First-principles data

monoclinic ordered RuNiSi$_{0.5}$Ge$_{1.5}$ (No. 6) was studied in PET-OMat-S (machine-learned potential), where its E$_{f}$ equals -0.34 eV/atom.
Within WC, orthorhombic ordered Ta$_{1.5}$Nb$_{1.5}$Ga (No. 25) (remark: doubtful: it includes the strain energy of another functional's geometry) is found to have an E$_{f}$ of -0.15 eV/atom.